Simulation summary

Hf2K3O12SrW2 (#115) by r2SCAN+rVV10, from the Fermi surface -> mean plasma frequency 2.71 eV
O7Pb2Sn2 (#227) by r2SCAN+rVV10, from the Fermi surface -> mean plasma frequency 0.35 eV
STe2Y (#63) by r2SCAN+rVV10, from the Fermi surface -> mean plasma frequency 6.77 eV
TiNi3H (Pm-3m) by r2SCAN, from the Fermi surface -> mean plasma frequency 2.71 eV
Al3C7Hf4Zr (#194) by r2SCAN, from the Fermi surface -> mean plasma frequency 3.06 eV
BPd2 (#136) by r2SCAN, from the Fermi surface -> mean plasma frequency 5.83 eV
Al2B2Mn2Pd (#65) by r2SCAN, from the Fermi surface -> mean plasma frequency 3.54 eV
Pt5Si3 (#12) by r2SCAN, from the Fermi surface -> mean plasma frequency 3.76 eV
purple gold (AuAl2) by r2SCAN, from the Fermi surface -> mean plasma frequency 7.77 eV